Computed values

vdW-DF2 run on MoTiSe2Te2 (C2/m, no. 12) finished: volume = 27.4 Å³/atom
DFT-PBEsol run on U3ReO12 (uranium rhenium oxide) (Im-3m, no. 229) finished: maximum spin magnetic moment on a single atom = 0.154 μ_B
DFT-PBEsol run on Cu4Ti3SiGe (P-62m, no. 189) finished: heat of formation = -0.43 eV per atom
SevenNet-l3i5 (machine-learned potential) run on InAl5AsSb5 (P3m1) finished: volume = 30.2 Å³/atom
DFT-PBEsol run on Sc3Ti5P8 (scandium titanium phosphide) (R-3m, no. 166) finished: calculated band gap = 0.00 eV
MACE-MPA-0 (machine-learned potential) run on Ni3Co3Ge2Si4 (Pm, no. 6) (remark: without LO-TO splitting) finished: highest Γ-point phonon frequency = 332 cm^-1
DFT-HSE06 run on FeB-type HfSi (Pnma) finished: calculated band gap = 0.00 eV
DFT-PBEsol run on La3SnN2 (lanthanum tin nitride) (I4/mmm, no. 139), 1 GPa finished: volume = 23.5 Å³/atom
DFT-r2SCAN run on CrMn2Co intermetallic (Fm-3m, no. 225), ε_biax = +0.8% in the (110) plane finished: density of electronic states g(E) within roughly 0.2 eV on either side of the Fermi level = 1.074 states/eV per atom, average Fermi velocity = 1.897 10⁵ m/s, degree of spin polarisation around E_F = 68.86 %, maximum spin magnetic moment on a single atom = 3.401 μ_B, orbital part of the moment on the most strongly magnetic element = 0.010 μ_B, strain energy = 0.234 meV per atom
DFT-HSE06 run on NaFeCr2O8 (sodium iron chromium oxide) (C2/m, no. 12) finished: volume = 13.8 Å³/atom
sX-LDA run on double perovskite MoNiBa2O6 finished: calculated band gap = 3.44 eV
DFT-HSE06 run on Ag2I4BrCl (Pm) finished: heat of formation = -0.35 eV per atom